{"compound": "BaNi₉P₅", "space_group": "P6₃/mmc", "system": "(0001) slab, no spin", "method": "r²SCAN", "surface energy [J/m²]": 1.44}
{"compound": "PrIr₂Si₂", "space_group": "P4/nmm", "system": "(201) slab", "method": "r²SCAN", "surface energy [J/m²]": 1.75}